Calculated properties

Q: What does TASK give for Mg₃TeO₆ (magnesium orthotellurate) in R-3, #148?
A: The computed TASK lowest direct band gap minus fundamental band gap is 0.26 eV.

Task: estimate the TASK result for La₃O₆Sc in R-3, #148.
Answer: computed TASK lowest direct band gap minus fundamental band gap 0.03 eV

Q: What does TASK give for CuHoS₂ in Pnma, #62 (remark: 4f levels left out)?
A: The computed TASK lowest direct band gap minus fundamental band gap is 0.07 eV.

Task: estimate the TASK result for normal spinel magnesium aluminum oxide.
Answer: computed TASK lowest direct band gap minus fundamental band gap 0.01 eV

Task: estimate the TASK result for NbNi₂ScSn₂ in R3m, #160.
Answer: computed TASK lowest direct band gap minus fundamental band gap 0.58 eV

Task: estimate the TASK result for Al₄CuInS₈ in R3m, #160.
Answer: computed TASK lowest direct band gap minus fundamental band gap 0.00 eV

Task: estimate the TASK result for BaLi₂Te₂ in I4/mmm, #139.
Answer: computed TASK lowest direct band gap minus fundamental band gap 0.00 eV

Task: estimate the TASK result for calcite-type InBO3 in R-3c.
Answer: computed TASK lowest direct band gap minus fundamental band gap 0.51 eV

Q: What does TASK give for Ca₃Ga₂N₄ in C2/c, #15?
A: The computed TASK lowest direct band gap minus fundamental band gap is 0.00 eV.

Task: estimate the TASK result for O₈SiZr₃ in I-42m, #121.
Answer: computed TASK lowest direct band gap minus fundamental band gap 0.16 eV

Q: What does TASK give for spinel Al₂HgS₄?
A: The computed TASK lowest direct band gap minus fundamental band gap is 0.00 eV.

Task: estimate the TASK result for SbSe₃Y in P2₁/m, #11.
Answer: computed TASK lowest direct band gap minus fundamental band gap 0.38 eV

Q: What does TASK give for pseudobrookite magnesium dititanate?
A: The computed TASK lowest direct band gap minus fundamental band gap is 0.05 eV.

Task: estimate the TASK result for orthorhombic calcium metatantalate.
Answer: computed TASK lowest direct band gap minus fundamental band gap 0.00 eV

Task: estimate the TASK result for famatinite-type Ga₃InP₄.
Answer: computed TASK lowest direct band gap minus fundamental band gap 0.09 eV

Q: What does TASK give for AlGa₂N₃ in Imm2, #44?
A: The computed TASK lowest direct band gap minus fundamental band gap is 0.00 eV.

Q: What does TASK give for AuLaO₃ in Pbcm, #57?
A: The computed TASK lowest direct band gap minus fundamental band gap is 0.01 eV.

Q: What does TASK give for AgI₄LiMg in I-4, #82?
A: The computed TASK lowest direct band gap minus fundamental band gap is 0.00 eV.

Task: estimate the TASK result for MgGa2SiN4 in Pmn21.
Answer: computed TASK lowest direct band gap minus fundamental band gap 0.08 eV

Q: What does TASK give for wurtzite-stannite CZGS?
A: The computed TASK lowest direct band gap minus fundamental band gap is 0.00 eV.

Task: estimate the TASK result for AsSc₃Te₃ in I4₁32, #214.
Answer: computed TASK lowest direct band gap minus fundamental band gap 0.00 eV

Task: estimate the TASK result for O₆Ti₂Zr in P1, #1.
Answer: computed TASK lowest direct band gap minus fundamental band gap 0.00 eV

Task: estimate the TASK result for O₈SnZr₃ in P1, #1.
Answer: computed TASK lowest direct band gap minus fundamental band gap 0.02 eV